transition-state theory on ωB97M-V//r2SCAN+rVV10 gives the reaction [C2H2N3]* + Hf(NMe2)4 → NMe2* + [C2H2N3]Hf(NMe2)3 (Hf(NMe2)4 = tetrakis(dimethylamido)hafnium) at a full inhibitor layer of 1,2,4-triazole (bound by triazole + NH2* → C2H2N3* + NH3; 3.4 per nm²), less one molecule per cell, on a-Si3N4 surface bearing 4.3 NH2 groups and 4.3 NH groups per nm² (1.16 nm² slab cell, gas phase at 10 Pa) (remark: not checked against measurements; its edge-sharing tetrahedra may be unusually reactive; one patch of a glass that a learned potential made; the slab has a lower form; with estimated vibrations) a log10 of the forward rate constant from the adsorbed state (s⁻¹) at 250 °C of -6.0.
harmonic transition-state theory on optB88-vdW//rev-vdW-DF2 predicts that breakdown of RhCl(PF3) already adsorbed on rhodium (111) into RhCl* and PF3* (remark: the same calculation in rev-vdW-DF2 missed its lab check on barriers) has a log10(k_1/s⁻¹), forward step, T = 200 °C of 8.0, a log10(k_1/s⁻¹), forward step, T = 300 °C of 8.8, a log10(k_1/s⁻¹), forward step, T = 400 °C of 9.4 and a log₁₀(k_−1/s⁻¹), reverse step, per site with θ = 1 for each reacting adsorbate, T = 300 °C of 10.2.
RPBE gives B at the coincidence interface of Cu(111) with N-terminated TiN(111) (one solute atom per 0.66 nm², matched at 4:3 surface cells, rotated by 30°, TiN strained by -2.4% and -2.4%) (remark: the same calculation in r2SCAN missed its lab check; an idealized interface, with no sites tried inside the TiN) a Δ(2γ_int) per solute atom in the Rice-Wang model, solute on the TiN fracture surface (negative = embrittling) of -1.52 eV.
r2SCAN with semicore states predicts that an In atom (bonded to 5 O at 2.10 to 2.29 Å) in a-In-Ga-O (cation ratio In:Ga = 1:2) (sample 2, generated by quenching, no defect introduced) (remark: such values missed their lab check, which had only other elements; a learned potential made the glass) has a ¹¹⁵In nuclear quadrupole coupling constant (C_Q) of 302 MHz.
DD-r2SCAN predicts that the point defect Ag_Si in diamond cubic Si [Fd-3m] (spin magnetic moments of 2 and 1 μB in charge states +1 and 0, respectively) (remark: the spin is unsure; from an extrapolated curve; such barriers missed their lab check, and real ones can be far lower) has a classical electron capture barrier at charge +1 from the configuration coordinate diagram of 1.95 eV.
RPBE predicts that substitutional N (N_Si) in the off-centre configuration in RhSi [P213] (remark: not checked against measurements) has a relative formation energy of N (most stable site = 0) under extreme Rh-rich conditions, at which a native defect forms at no energy cost of 0.00 eV, a relative formation energy of N (most stable site = 0) under extreme Si-rich conditions, at which a native defect forms at no energy cost of 2.08 eV and a formation energy above that of the most favorable N site, for chemical potentials at the middle of their allowed range of 0.38 eV.
PBEsol ΔSCF on r2SCAN+rVV10 geometries predicts that a Ge atom (bonded to 3 Cu of the surface) of reacted GeH2 (split into Ge (on Cu) and 2 × H (on Cu)) on bare Cu(111) (coverage 1.14 per nm²) (remark: its lab check passed, but had no case like this; a 3p hole stands in for the 3d one; other products may be lower) has a Ge 3d5/2 binding energy (referenced to the Fermi level, calibrated to one measured line) of 28.51 eV.
rev-vdW-DF2 predicts that oxygen replacing one silicon atom in the outermost layer of the (0001) surface of Ti5Si3 terminated by silicon and titanium (remark: this method missed its lab check on pure metals; metastable, as the impurity lies lower away from the site) has an incorporation energy of O in place of Si (vs. gaseous H2O less H2 for O, crystalline Si for the removed atom) of -1.32 eV and a ΔE_seg (this site minus the equivalent site at 5.1 Å depth) of -2.56 eV.